Computed values

Crystal & Symmetry & System & Theory & Remark & Result \\
\hline
Ba2Te2SeS & P1 & - & HSE06 & - & lowest optical phonon at the zone centre (negative if imaginary) 33.04 cm⁻¹ \\
AgTlGeSe$_{4}$ & No. 82 & - & r²SCAN & without LO-TO splitting & highest zone-center phonon 269 cm⁻¹ \\
ordered Ba$_{0.5}$Sr$_{0.5}$ZnOS & No. 156 & - & LC-ωPBE & - & calculated band gap 8.69 eV \\
ordered W$_{0.8}$Mo$_{0.2}$ & No. 69 & under uniaxial strain of +2.4% in the [010] direction & r²SCAN & - & volume 16.0 Å³ per atom \\